Simulation summary

Task: estimate the r2SCAN result for Na2Cu2ZrS4 (C2/m) (remark: may be too low, without LO-TO splitting).
Answer: highest phonon frequency 342 cm-1

Q: What does r2SCAN give for orthorhombic AlHoO3?
A: The highest phonon frequency is 763 cm-1, the highest longitudinal phonon frequency at gamma is 763 cm-1, the mean phonon frequency is 402 cm-1, the Debye temperature of the mean phonon frequency is 771 K, the widest phonon gap is 33 cm-1 and the zero point energy is 74.8 meV/atom.

Task: estimate the r2SCAN+rVV10 result for BaSbSe2F (P-1, No. 2).
Answer: highest phonon frequency 331 cm-1, highest longitudinal phonon frequency at gamma 331 cm-1, mean phonon frequency 137 cm-1, Debye temperature of the mean phonon frequency 262 K, widest phonon gap 16 cm-1 and zero point energy 25.4 meV/atom

Task: estimate the r2SCAN result for intermetallic BaAuSn3 (I4mm, No. 107).
Answer: highest phonon frequency 161 cm-1, mean phonon frequency 91 cm-1, Debye temperature of the mean phonon frequency 175 K, widest phonon gap 0 cm-1, zero point energy 17.0 meV/atom and isochoric specific heat at 298 K 0.177 J/(g K)

Task: estimate the r2SCAN+U result for the nickel cobalt rhodium oxide NiCoRhO4 (P4_122, No. 91) (remark: may be too low, without LO-TO splitting).
Answer: highest phonon frequency 602 cm-1

Task: estimate the r2SCAN result for the magnesium manganese germanide MgMnGe (P4/nmm, No. 129).
Answer: highest phonon frequency 287 cm-1, mean phonon frequency 180 cm-1, Debye temperature of the mean phonon frequency 344 K, widest phonon gap 0 cm-1, zero point energy 33.4 meV/atom and isochoric specific heat at 298 K 0.461 J/(g K)

Q: What does r2SCAN+U give for K2Co(HPO3)2·2H2O (C2/m, No. 12)?
A: The highest phonon frequency is 3548 cm-1, the highest longitudinal phonon frequency at gamma is 3541 cm-1, the mean phonon frequency is 779 cm-1, the Debye temperature of the mean phonon frequency is 1495 K, the widest phonon gap is 1076 cm-1 and the zero point energy is 144.9 meV/atom.

Q: What does r2SCAN give for the cesium zinc phosphide CsZn4P3 (P4/mmm, No. 123)?
A: The highest phonon frequency is 324 cm-1, the mean phonon frequency is 162 cm-1, the Debye temperature of the mean phonon frequency is 311 K, the widest phonon gap is 0 cm-1, the zero point energy is 30.1 meV/atom and the isochoric specific heat at 298 K is 0.383 J/(g K).

In the lab, AlPO4 (α-quartz type, P3121) shows a Debye temperature of 492.5 K (298 K, from elastic constants, ultrasonic pulse).
Q: What does r2SCAN give for moganite-type AlPO4?
A: The highest phonon frequency is 1261 cm-1, the highest longitudinal phonon frequency at gamma is 1261 cm-1, the mean phonon frequency is 552 cm-1, the Debye temperature of the mean phonon frequency is 1059 K, the widest phonon gap is 309 cm-1 and the zero point energy is 102.7 meV/atom.

Q: What does r2SCAN give for the titanium iron arsenide TiFeAs (P-62m, No. 189)?
A: The highest phonon frequency is 339 cm-1, the mean phonon frequency is 211 cm-1, the Debye temperature of the mean phonon frequency is 404 K, the widest phonon gap is 0 cm-1, the zero point energy is 39.2 meV/atom and the isochoric specific heat at 298 K is 0.382 J/(g K).

Q: What does r2SCAN+U give for MnBa2Ge2O7 (P-42_1m, No. 113)?
A: The highest phonon frequency is 851 cm-1, the highest longitudinal phonon frequency at gamma is 851 cm-1, the mean phonon frequency is 327 cm-1, the Debye temperature of the mean phonon frequency is 628 K, the widest phonon gap is 179 cm-1 and the zero point energy is 60.8 meV/atom.

Q: What does r2SCAN+rVV10 give for the strontium arsenide Sr3As2 (Pnma, No. 62)?
A: The highest phonon frequency is 202 cm-1, the highest longitudinal phonon frequency at gamma is 202 cm-1, the mean phonon frequency is 115 cm-1, the Debye temperature of the mean phonon frequency is 220 K, the widest phonon gap is 0 cm-1 and the zero point energy is 21.3 meV/atom.

Task: estimate the r2SCAN result for Ca3MgS4 (P4/mmm).
Answer: highest phonon frequency 389 cm-1, highest longitudinal phonon frequency at gamma 389 cm-1, mean phonon frequency 200 cm-1, Debye temperature of the mean phonon frequency 384 K, widest phonon gap 0 cm-1 and zero point energy 37.2 meV/atom

Task: estimate the r2SCAN+U result for the niobium vanadium oxide NbV3O8 (Cm, No. 8).
Answer: highest phonon frequency 934 cm-1, highest longitudinal phonon frequency at gamma 931 cm-1, mean phonon frequency 392 cm-1, Debye temperature of the mean phonon frequency 752 K, widest phonon gap 67 cm-1 and zero point energy 72.9 meV/atom

Task: estimate the r2SCAN+U result for the manganese tin oxide Mn2SnO4 (Imma, No. 74).
Answer: highest phonon frequency 645 cm-1, highest longitudinal phonon frequency at gamma 645 cm-1, mean phonon frequency 328 cm-1, Debye temperature of the mean phonon frequency 629 K, widest phonon gap 0 cm-1 and zero point energy 61.0 meV/atom

Task: estimate the r2SCAN result for the scandium oxide ScO2 (C2/m, No. 12).
Answer: highest phonon frequency 963 cm-1, mean phonon frequency 403 cm-1, Debye temperature of the mean phonon frequency 773 K, widest phonon gap 257 cm-1, zero point energy 74.9 meV/atom and isochoric specific heat at 298 K 0.712 J/(g K)